Within scalar-relativistic Hartree-Fock, an isolated pair of neutral Sc and Au atoms (lowest electronic state found, relative to the separate atoms) (remark: not checked against measurements) is found to have a pair potential V(r) at r = 2.2 Å of -0.078 eV.

Within r²SCAN, an In atom (bonded to 5 O; 3.80 Å from the defect) at an O vacancy holding one H (charge -1; as H on metal; the missing O was bonded to 2 In and 2 Zn; nearest metals Zn at 1.9 Å, In at 2.1 Å, In at 2.1 Å, Zn at 2.5 Å and In at 3.2 Å) in a-InGaZnO (In:Ga:Zn = 5:1:6) (remark: not checked against measurements; a learned potential made the glass; it may ionize in a larger cell; metals trap two of the electrons, and in HSE06 such forms are almost never as stable as charge +1; without the cell's charged background, about 0.2 eV higher per unit of positive charge; with the core hole its sign may differ) is found to have a ΔE_B(In 1s, initial state) with respect to the pristine-film In average of 0.47 eV and an initial-state In 1s core-level shift (CLS) from the same atom's binding energy in the pristine structure of 0.06 eV.

Within r2SCAN+rVV10, the etch step (*Si)2(*SiH)SiBr + H2O(g) → (*Si)2SiBr(OH) + *SiH2 (H2O breaking the Si-Si dimer bond) on H/Si(100)-(2×1) with H-Si-Si-H dimers (simulation cell of 1.18 nm²) (remark: its k-points omit Γ, so the gap may be too wide) is found to have a calculated E_gap (thin slab, incl. surface states, before reaction) of 1.67 eV, a calculated gap between the highest occupied and lowest unoccupied levels of the thin slab at the TS, including surface states of 1.70 eV and a calculated band gap of the thin slab with adsorbed products, including surface states of 1.72 eV.

Within harmonic transition-state theory on rev-vdW-DF2, the reaction Ti(N(CH3)2)2(NH2)Cl* → Ti(N(CH3)2)2(NH2)* + Cl* on N/Ti-terminated TiN(100) (remark: this method missed its lab check on barriers) is found to have a base-10 logarithm of the forward reaction rate constant in s⁻¹ at 200 °C of 3.8, a base-10 logarithm of the forward reaction rate constant in s⁻¹ at 300 °C of 5.8 and a base-10 logarithm of the forward reaction rate constant in s⁻¹ at 400 °C of 7.1.